Q: What does MVS give for a neutral W-on-vanadium antisite (site 2 of 2) in TaWV2S8 [P3m1] (periodic cell with 36 atoms)?
A: The electronic density of states near the Fermi level (within about 0.4 eV) is 0.308 states/eV per atom, the spin polarization near the Fermi level is -37.65 %, the total spin magnetic moment of the cell is 6.246 μ_B and the max. atomic spin moment ms is 0.952 μ_B.

Task: estimate the r²SCAN+D3(BJ) result for Sb at the Se position (site 2 of 3) in Cd2Zn4S3Se3 [Pm] (1 out of 6).
Answer: ΔE_sub 2.56 eV

Task: estimate the PBEsol result for CoPt5Cu4 [P4/mmm].
Answer: wavenumber of the lowest-lying optical phonon at the Brillouin zone centre (negative if imaginary) 43.62 cm-1

Task: estimate the TM result for AgAl(001) surface [Pmmn] (film thickness 14.2 Å) (remark: doubtful: it includes the strain energy of another functional's geometry).
Answer: surface energy σ 1.78 J m⁻²

Task: estimate the r²SCAN+D3(BJ) result for HfPt3S8 [C2/m] (remark: doubtful: differences from other cells or methods may come from unequal k-meshes, smearings or other settings).
Answer: electron band mass 0.38 m₀

Task: estimate the r2SCAN result for Mn5FeCo6(010) surface [Cmmm] (film thickness 11.9 Å).
Answer: electronic density of states near the Fermi level (within about 0.2 eV) 0.709 states/eV per atom, spin polarization near the Fermi level 38.55 % and max. atomic spin moment ms 3.661 μ_B

Task: estimate the mBEEF result for the neutral vanadium self-interstitial in VNbO4 [Pmma] (periodic cell with 24 atoms).
Answer: electronic density of states near the Fermi level (within about 0.4 eV) 0.251 states/eV per atom, spin polarization near the Fermi level 49.52 %, total spin magnetic moment of the cell 11.84 μ_B and max. atomic spin moment ms 2.709 μ_B

Q: What does r2SCAN give for In at the Al position in VMoMnFeAl [R3m] (1 out of 7)?
A: The ΔE_sub is 1.97 eV.

Task: estimate the mBEEF result for Sr2Au2Al [C2/m].
Answer: electronic density of states near the Fermi level (within about 0.4 eV) 0.617 states/eV per atom

Q: What does r²SCAN+D3(BJ) give for WReS2Se2 [Cm]?
A: The average spacing between neighboring layers is 6.390 angstrom.

Q: What does PBEsol give for ZrTiNb2Si8 [C222]?
A: The heat of formation is -0.66 eV/atom.

Q: What does PBEsol give for BaYAg2 [P4/mmm] (remark: without LO-TO splitting)?
A: The top zone-centre optical mode is 135 cm-1.

Task: estimate the HSE06 result for a neutral Ta-on-Si antisite in Ba3Fe3Si2TaO14 [P321] (46-atom supercell, elemental reference states) (remark: not the ground state; doubtful: it includes the strain energy of another functional's geometry).
Answer: energy of formation 1.27 eV

Task: estimate the HSEsol result for a neutral Cu vacancy in Mg4Rh2AuCu [R-3m] (32-atom cell).
Answer: electronic density of states near the Fermi level (within about 0.4 eV) 0.307 states/eV per atom

Task: estimate the PBEsol result for a neutral H interstitial in KTaO3 [Cmmm] (30-atom cell, from the pure elements).
Answer: energy of formation 0.92 eV

Task: estimate the PET-OMat-S (machine-learned potential) result for NaAg2PS4 [I-42m].
Answer: volume per atom 22.9 Å³ per atom

Task: estimate the PBEsol result for ZrPdSn(001) surface [Pnma] (film thickness 11.8 Å).
Answer: nearest-neighbor distance averaged over all atoms 2.743 angstrom, geometric slab thickness excluding atomic radii 10.62 angstrom and smallest interatomic separation 2.584 angstrom

Q: What does r2SCAN give for Au2Sn3(10-10) surface [R-3c] (film thickness 8.4 Å)?
A: The work function is 4.23 eV.

Task: estimate the SOGGA result for Ba2CaAg2S4 [C2/m].
Answer: hole effective mass (harmonic mean over directions) 0.545 m₀

Q: What does vdW-DF2 give for Rh5Ni [P4/mmm] (remark: doubtful: it includes the strain energy of another functional's geometry)?
A: The heat of formation is 0.16 eV/atom.

Q: What does PBEsol give for NdAlSiGe [P3m1]?
A: The electronic density of states near the Fermi level (within about 0.4 eV) is 1.640 states/eV per atom, the spin polarization near the Fermi level is 82.90 %, the max. atomic spin moment ms is 3.280 μ_B and the enthalpy of mixing ΔH_mix from the P-3m1 end members NdAlSi2 and NdAlGe2 is 9.352 meV/atom.

Q: What does HSE06+D3 give for a two-dimensional crystal of YInI6 [C2] (3-layer)?
A: The electron affinity (EA) is 4.44 eV.

Q: What does PBEsol give for Mn substituting for Rh in RuRhCo [P3m1] (1 in 9) (remark: doubtful)?
A: The total spin magnetic moment of the cell is 14.69 μ_B.

Q: What does LDA give for Au at the Zn position in MgHg2ZnS4 [R3m] (1 out of 4) (remark: doubtful: it includes the strain energy of another functional's geometry)?
A: The ΔE_sub is 2.45 eV.